| Crystal | System | Functional | Remark | Thermochemical threshold E_th(0 K) [eV] |
|---|---|---|---|---|
| gas-phase dissociative ionization e⁻ + Si(OMe)3(acac) → Si(OMe)2(acac) + OCH3⁺ (rearranged) + 2 e⁻ | acac: acetylacetonato | r²SCAN-D4//ωB97X-D3(BJ) | not checked against measurements | 10.21 |
| gas-phase dissociative electron attachment e⁻ + CoCp(C2Me2) → Co(C2Me2)⁻ + Cp | C2Me2: 2-butyne | r²SCAN-D4//ωB97X-D3(BJ) | not checked against measurements; a ground state's spin is unsure | 3.48 |
| the gas-phase dissociative electron attachment e⁻ + YCl3(NMe3) → YCl2(NMe3) + Cl⁻ | - | r²SCAN-D4//ωB97X-D3(BJ) | not checked against measurements | 2.13 |
| gas-phase dissociative ionization e⁻ + Co(CO)(NO)(PMe3) → Co(CO)(PMe3) + NO⁺ + 2 e⁻ | - | B2GP-PLYP-D3(BJ)//ωB97X-D3(BJ) | not checked against measurements; spin-contaminated; an electronic state is unsure | 11.73 |
| gas-phase dissociative ionization e⁻ + Y(NH2)(OiPr)2 → Y(OiPr)2 + NH2⁺ + 2 e⁻ | - | B2GP-PLYP-D3(BJ)//ωB97X-D3(BJ) | not checked against measurements | 15.05 |
| gas-phase ion-pair formation e⁻ + VH(OEt)3 → VH(OEt)2⁻ + OEt⁺ (rearranged) + e⁻ | - | ωB97M-V//ωB97X-D3(BJ) | not checked against measurements | 8.68 |
| gas-phase dissociative electron attachment e⁻ + P(NEt2)2(OH) → P(NEt2)2⁻ + OH | - | r²SCAN-D4//ωB97X-D3(BJ) | not checked against measurements | 3.45 |
| the gas-phase dissociative ionization e⁻ + ScEt2(NH2) → ScEt2⁺ (rearranged) + NH2 + 2 e⁻ | - | B2GP-PLYP-D3(BJ)//ωB97X-D3(BJ) | not checked against measurements | 9.75 |
| gas-phase dissociative electron attachment e⁻ + BMe2(tBu) → BMe2⁻ + tBu | - | CCSD(T)//ωB97X-D3(BJ) | not checked against measurements | 3.87 |
| gas-phase dissociative ionization e⁻ + VEt4 → VEt3⁺ (rearranged) + C2H5 + 2 e⁻ | - | ωB97M-V//ωB97X-D3(BJ) | not checked against measurements | 8.26 |
| gas-phase ion-pair formation e⁻ + Fe(dmbd) → Fe⁻ + dmbd⁺ + e⁻ | dmbd: 2,3-dimethylbutadiene | CCSD(T)//ωB97X-D3(BJ) | not checked against measurements | 9.63 |
| gas-phase dissociative ionization e⁻ + Y(NH2)(NMe2)2 → Y(NH2)(NMe2) + NMe2⁺ (rearranged) + 2 e⁻ | - | PBE0-D3(BJ)//ωB97X-D3(BJ) | not checked against measurements | 9.31 |
| gas-phase dissociative electron attachment e⁻ + PCl2(hmds) → PCl(hmds)⁻ + Cl | hmds: bis(trimethylsilyl)amido | B2GP-PLYP-D3(BJ)//ωB97X-D3(BJ) | not checked against measurements | 2.01 |
| gas-phase dissociative ionization e⁻ + TiF(NMe2) → TiF + NMe2⁺ (rearranged) + 2 e⁻ | - | ωB97M-V//ωB97X-D3(BJ) | not checked against measurements | 9.20 |
| gas-phase electron-impact dissociative ionization e + ZrCl3(NSi2H6) → ZrCl3⁺ + NSi2H6 + 2e | - | CCSD(T)//ωB97X-D3(BJ) | not checked against measurements | 12.64 |
| gas-phase dissociative ionization e⁻ + TeMe(NHtBu) → TeMe⁺ + NHtBu + 2 e⁻ | - | B2GP-PLYP-D3(BJ)//ωB97X-D3(BJ) | not checked against measurements | 10.33 |
| gas-phase electron-impact dissociative ionization e + Ni(CO)2(N2) → Ni(CO)2⁺ + N2 + 2e | - | CCSD(T)//ωB97X-D3(BJ) | not checked against measurements; some of this molecule's thresholds have a large triples correction | 8.56 |
| gas-phase dissociative ionization e⁻ + ScCl2(OtBu) → ScCl2⁺ + OtBu + 2 e⁻ | - | PBE0-D3(BJ)//ωB97X-D3(BJ) | not checked against measurements | 12.14 |
| gas-phase ion-pair formation e⁻ + YCl2(OtBu) → YCl(OtBu)⁺ + Cl⁻ + e⁻ | - | ωB97M-V//ωB97X-D3(BJ) | not checked against measurements | 7.60 |
| the gas-phase dissociative ionization e⁻ + Hf(SiCl3)(NMe2)3 → Hf(NMe2)3⁺ + SiCl3 + 2 e⁻ | - | B2GP-PLYP-D3(BJ)//ωB97X-D3(BJ) | not checked against measurements | 8.86 |
| gas-phase dissociative ionization e⁻ + Cr(CO)5(CNMe) → Cr(CO)4(CNMe) + CO⁺ + 2 e⁻ | CNMe: methyl isocyanide | r²SCAN-D4//ωB97X-D3(BJ) | - | 15.74 |
| the gas-phase dissociative ionization e⁻ + YCl2(OtBu) → YCl(OtBu)⁺ + Cl + 2 e⁻ | - | CCSD(T)//ωB97X-D3(BJ) | not checked against measurements | 11.20 |
| the gas-phase dissociative ionization e⁻ + Ni(dmae)2 → Ni(dmae) + dmae⁺ (rearranged) + 2 e⁻ | dmae: 2-dimethylaminoethoxo | r²SCAN-D4//ωB97X-D3(BJ) | not checked against measurements | 9.52 |
| gas-phase dissociative ionization e⁻ + MnCp(CO)(NH3) → Mn(CO)(NH3)⁺ + Cp + 2 e⁻ | - | PBE0-D3(BJ)//ωB97X-D3(BJ) | not checked against measurements; a ground state's spin is unsure | 8.57 |